Calculated properties

According to scalar-relativistic Hartree-Fock, a pair of neutral Lu and Bi atoms in vacuum (energy: CM frame, scattering: classical, potential: repulsive part, state: lowest found) (remark: not checked against measurements) has a momentum-transfer cross section (at 100 eV) of 6.14 Å², a momentum-transfer cross section (at 300 eV) of 3.92 Å², a momentum-transfer cross section (at 1000 eV) of 2.27 Å² and a momentum-transfer cross section (at 3000 eV) of 1.32 Å². According to ωB97M-V//ωB97X-D3(BJ), gaseous CHF2I (name: difluoroiodomethane) (remark: not checked against measurements) has an adiabatic electron affinity (the anion is in loosely held pieces) of 1.15 eV. At the optB88-vdW//r2SCAN+rVV10 level, the reaction [C5H5N]* + Ru(PhEt)(Et-chd) → [C5H5N]Ru(PhEt)* + Et-chd (Ru(PhEt)(Et-chd) = (1-ethyl-1,4-cyclohexadiene)(ethylbenzene)ruthenium) at a full inhibitor layer of pyridine (bound by pyridine → pyridine*; 2.5 per nm²) on clean (0001) facet of Ru (1.57 nm² of surface per supercell) (remark: not checked against measurements; a spectator ligand has slipped on or left its metal) shows a reaction energy (from the separated reactants to the separated products) of -0.59 eV. According to DD-r2SCAN, a Mo interstitial in monoclinic hafnium dioxide (overall spin moment 1 μB when the defect charge is +1, 0 μB when it is 0) (remark: the spin is unsure; the host also self-traps holes; such values missed their lab check) has a vertical emission energy if radiative (hole capture at charge 0) of 4.14 eV and a vertical photoionization energy (hole release from charge +1) of 5.82 eV. At the HSE06-D3(BJ)//r2SCAN+rVV10 level, the reaction N-H* + HfCl4 → N-HfCl3* + HCl on α-cristobalite SiO₂(101) slab terminated with NH₂ at 4.9 groups/nm² (1.63 nm² of surface per supercell) (remark: r2SCAN+rVV10 missed its lab check on barriers; the slab has a lower form; the surface is metastable, as it has a lower form) shows an activation barrier (from the adsorbed state) of 1.20 eV and a transition-state energy (relative to the separated reactants) of -0.61 eV. At the HSE06 ΔSCF on r2SCAN geometries level, a Ga atom (with a share of the trapped electrons; neighbours O at 1.88, 1.94 and 1.97 Å; nearest metal Zn at 2.44 Å; 1.76 Å from the defect) at an O vacancy (charge 0; the missing O was bonded to 1 In, 1 Ga and 2 Zn; nearest metals Zn at 1.7 Å, Ga at 1.8 Å, Zn at 2.3 Å, In at 2.4 Å and Zn at 2.9 Å) in amorphous phase of InGaZnO₄ (3 K/ps quench) (remark: not checked against measurements; a learned potential made the glass) shows a core-level Ga 2p binding-energy shift (relative to its element's mean in the defect-free film) of -0.19 eV. According to a mean-field microkinetic model on optB88-vdW//rev-vdW-DF2 (worse than guessing on published processes), thermal ALD of Mo on Mo(110) using Mo(C₆H₆)(CO)₃ and N₂H₄ (doses: 10 Pa for 2 s then 100 Pa for 10 s, with 5 s purges) (remark: this model missed its lab check; the model has no sink for the precursor's carbon, so any that stays limits growth; saturation is unsure, as dense layers rebuild the surface; no growth of Mo, with solid MoN favoured; that may be false, as this functional puts deposition too far uphill; the precursor alone deposits more if its residues can form a compound; not yet steady) has a net Mo growth per cycle (300 °C) of 0.0080 atoms/nm². According to HSE, an O vacancy near the interface of HfO2 on Si(001) (5.2 Å into the amorphous HfO2 from interface 2, the lower (001) face of Si against HfO2, at a site bonded to 3 Hf) (remark: one site in one model; this method missed its lab check) has an isotropic Hf-177 hyperfine coupling of the atom with the most spin (charge state +1) of 180.8 MHz. At the RPBE on r2SCAN geometries level, Ti-site Cu in amorphous TiN (mean across local environments, one per site) (remark: not checked against measurements; a learned potential made the glass) shows a substitution energy (against bulk Cu and bulk Ti) of 2.96 eV. At the harmonic transition-state theory on r2SCAN+rVV10//rev-vdW-DF2 level, the reaction CHNHCHC* → CCHNHC* + H* on Ni(111) (remark: the same calculation in rev-vdW-DF2 missed its lab check on barriers) shows a log10 of the forward rate constant in s⁻¹ (200 °C) of 9.9, a log10 of the forward rate constant in s⁻¹ (300 °C) of 10.5, a log10 of the forward rate constant in s⁻¹ (400 °C) of 10.9 and a log10 of the backward rate constant in s⁻¹ (300 °C, per site at unit coverages) of 7.0. At the ωB97M-V//r2SCAN+rVV10 level, MoF₆ on F-terminated wurtzite ZnO(101̄0), 11.9 F per nm² (0.75 intact molecules per nm²) (remark: not checked against measurements; partly dissociated, with a bond stretched by over 18%; the surface is metastable, as it has a lower form; at best metastable, as a reacted form is lower in r2SCAN+rVV10; a bond of the surface opens) shows an adsorption energy (negative if bound) of -1.26 eV. At the rev-vdW-DF2 level, an ordered monolayer of the amine C18H39N (R-NH2 → RNH2*, R = octadecyl) on pristine (100) face of TiN (3.74 molecules per square nanometre, with 1 in the computational cell) (remark: this kind of calculation missed its lab check) shows a monolayer thickness (from the uncoated surface's top atom to the molecules', not counting H) of 16.6 Å. At the r2SCAN molecular dynamics level, the recoil ejection of SiF from the surface of surface formed when 3.4 F atoms per nm² are added to clean Si(100) with p(2×2) dimer buckling (1.18 nm² cell, 0 K, one simulation of a 8.549 eV kick along the outward normal to the whole SiF unit, which is anchored by 3 Si-Si bonds and whose Si sits 1.52 Å below the top atom) shows a magnetic moment within the SiF's atomic spheres (at 8.97 fs) of 0.00 μB, a magnetic moment within the SiF's atomic spheres (at 18.73 fs) of 0.00 μB, a magnetic moment within the SiF's atomic spheres (at 30.37 fs) of 0.00 μB, a magnetic moment within the SiF's atomic spheres (at 45.29 fs) of 0.01 μB, a magnetic moment within the SiF's atomic spheres (at 64.11 fs) of 0.00 μB and a magnetic moment within the SiF's atomic spheres (at 82.23 fs) of 0.00 μB. According to rev-vdW-DF2//r2SCAN+rVV10, the reaction PH3 → PH2* + H* on Ge(100) (2×1) reconstructed surface with every dimer atom capped by one H (1.28 nm² of surface per supercell) (remark: not checked against measurements) has a reaction energy (from the separated reactants to the adsorbed products) of -0.12 eV. According to ωB97M(2)//PBE0-D3(BJ), the gas-phase reaction Bi(NEtMe)3 → BiH(NEtMe)2 + MeN=CHMe (remark: not checked against measurements) has a reaction enthalpy at 298 K of 84.0 kJ/mol. At the ωB97M-V//ωB97X-D3(BJ) level, RhCl(CO)(g) dissociating to RhCl(g) and CO(g) (remark: not checked against measurements; a ground state's spin is unsure) shows a bond dissociation energy at 0 K of 1.70 eV. At the optB88-vdW//rev-vdW-DF2 level, Si₂H₆* → 2 SiH₃* on Si-terminated Mo₃Si(110) (remark: the same calculation in rev-vdW-DF2 missed its lab check; an earlier saddle may be higher) shows an energy of the transition state relative to the gas-phase reactant of -1.43 eV. According to rev-vdW-DF2//r2SCAN+rVV10, SiMe3(NHSiMe3) adsorbed on β-Si3N4(0001) with 6.0 NH2 and 6.0 NH per nm² (coverage 0.67 per nm², intact) (remark: not checked against measurements) has an adsorption energy (negative if bound) of -0.55 eV. According to HSE, HfO₂:(Ca,Nb) in the polar Pca2₁ phase, on 3.12% and 6.25% of cation sites respectively (fully relaxed, single Hf₂₉Nb₂CaO₆₄ SQS) (remark: not checked against measurements) has a calculated band gap (counting any defect levels) of 4.7 eV. At the PBEsol ΔSCF on r2SCAN+rVV10 geometries level, a C atom (in C2H7OSi; bonded to 3 H and Si; one of 2 alike) of the adsorbed product of the step O-SiMe2(NMe2)* + H2O → O-SiMe2(OH)* + HNMe2 (earlier: SiMe2(NMe2)2 binds at O-H and loses NMe2 as HNMe2) on hydroxylated α-Al₂O₃(0001) (15.3 bridging OH/nm²) (0.73 nm⁻² coverage) (remark: not checked against measurements; the product may have lower forms) shows a core-level C 1s binding-energy shift (relative to C bonded to 3 H and Si in gaseous SiMe2(NMe2)2) of -1.16 eV. According to r²SCAN, a Mo atom (bonded to 1 O at 2.22 Å, 10 Mo at 2.66 to 3.30 Å and 1 Si at 2.97 Å; in the electrode's outer plane) in a stack of amorphous SiO₂ film with Mo(110) top and bottom electrodes and 1.8 × 10¹⁴ cm⁻² of extra oxygen (remark: one small model of the interface; the stack has a lower, rebuilt form) has a Bader charge of Mo (ground state) of 0.31 e. According to r²SCAN, an O atom (bonded to 1 In, 1 Ga and 2 Zn; 3.39 Å from the defect) at an O vacancy holding two H (charge 0; as two H on metals; the missing O was bonded to 1 In, 2 Ga and 1 Zn; nearest metals Zn at 1.9 Å, Ga at 2.0 Å, In at 2.2 Å, Ga at 3.0 Å and Ga at 3.2 Å) in amorphous indium gallium zinc oxide with an atomic ratio of In:Ga:Zn = 1:2:1 (remark: not checked against measurements; a learned potential made the glass; includes a lasting rearrangement of the glass; with the core hole its sign may differ) has an initial-state O 1s binding-energy shift (relative to its element's mean in the defect-free film) of -0.05 eV and an initial-state O 1s binding-energy shift (relative to the same atom without the defect) of -0.05 eV. At the DD-RSH-CAM level, an Ag-on-Ga substitution in CuAu-ordered AlGaAs₂ (chemically ordered alloy) shows a distance from the Ag atom to its nearest neighbour, As (charge +1) of 2.58 Å, a displacement of the Ag atom from the lattice site (charge +1) of 0.04 Å, a distance from the Ag atom to its nearest neighbour, As (charge 0) of 2.53 Å, a displacement of the Ag atom from the lattice site (charge 0) of 0.02 Å, a distance from the Ag atom to its nearest neighbour, As (charge -1) of 2.54 Å and a displacement of the Ag atom from the lattice site (charge -1) of 0.00 Å. At the r2SCAN+rVV10 level, the reaction Cl* + H* → HCl(g) (recombinative desorption) at two bonded surface atoms (Si-Cl and Ge-H) on Si(110) with H termination away from the reaction site (slab model with a 1.25 nm² lateral cell) shows a Cl-H distance at the transition state (a bond that the reaction forms) of 1.36 Å, a Ge-H distance at the transition state (a bond that the reaction breaks) of 2.28 Å, a Si-Cl distance at the transition state (a bond that the reaction breaks) of 2.53 Å and a lower bound on the transition state's imaginary frequency of 123 cm-1. At the a mean-field microkinetic model on rev-vdW-DF2 (worse than guessing on published processes) level, thermal ALD of Rh on Rh(111) using Rh(CH₂CHCH₂)(CO)₂ and CH₃OH (doses: 10 Pa for 2 s then 100 Pa for 10 s, with 5 s purges) (remark: this model missed its lab check; the model has no sink for the precursor's carbon, so any that stays limits growth; by-products leave only because the model's crowding weakens their binding; unlimited, CVD-like growth from an endless supply of gas, with solid C favoured) shows a net Rh growth per cycle (300 °C) of 13 atoms/nm² and a net Rh growth per cycle (400 °C) of 300 atoms/nm². At the B2GP-PLYP-D3(BJ)//ωB97X-D3(BJ) level, the gas-phase dissociative ionization e⁻ + TaMeCl3 → TaCl3 + CH3⁺ + 2 e⁻ (remark: not checked against measurements; a ground state's spin is unsure) shows a thermochemical threshold energy at 0 K of 12.61 eV. At the r2SCAN+rVV10 level, an m-ZrO₂ (111) slab in vacuum (P21/c, 5 cation layers) (after adsorption of 5 H₂O per 49 Å² on each of the two surfaces) (remark: not checked against measurements) shows a spacing between cation layers 1 and 2 (counted from the surface, mean of both faces) of 2.842 Å and a spacing between cation layers 2 and 3 (counted from the surface, mean of both faces) of 2.846 Å. According to transition-state theory on CCSD(T)//PBE0-D3(BJ), the gas-phase reaction AlMe2Cl + HF → AlMeFCl + CH4 (remark: not checked against measurements; the reactants first form a complex; the barrier from the reactants' complex may be much higher) has a log10 of the rate per molecule in s⁻¹ under 100 Pa of the co-reactant (200 °C) of 4.4, a log10 of the rate per molecule in s⁻¹ under 100 Pa of the co-reactant (300 °C) of 4.2 and a log10 of the rate per molecule in s⁻¹ under 100 Pa of the co-reactant (400 °C) of 4.0. At the harmonic transition-state theory on RPBE//rev-vdW-DF2 level, the reaction HF* → F* + H* on Ni/Si-terminated NiSi(010) (axes b < a < c) (remark: the saddle is mainly another motion than the bond's breaking) shows a log10 of the forward rate constant in s⁻¹ (200 °C) of 10.6, a log10 of the forward rate constant in s⁻¹ (300 °C) of 10.8, a log10 of the forward rate constant in s⁻¹ (400 °C) of 10.9, a log10 of the backward rate constant in s⁻¹ (300 °C, per site at unit coverages) of -2.3 and a log10 of the reaction probability per collision from the gas (300 °C) of -3.2. At the B3LYP-D4/C-PCM level, the first intermediate in the aqueous oxidation of the In-As bond of In(OH)2(H2O)-AsH2 (a cluster model of InAs) by H2O2 with H3O⁺ (3 further explicit waters, etchant at 1 mol/L, its parts already together, multistep oxidation; at this point: with the bond whole and no new group other than water on the metal after the oxidant has split) shows a In-As distance (bond to the leaving group) of 2.615 Å. According to r²SCAN, a H interstitial next to a H interstitial in wurtzite beryllia (lowest-energy configuration for each charge state) (remark: not checked against measurements) has a relaxation volume (charge 0) of 6.8 Å³, a slope of the formation energy with tensile biaxial strain in the (001) plane (charge 0) of -154 meV/% and a slope of the formation energy with tensile strain under uniaxial stress along [100] (charge 0) of -58 meV/%.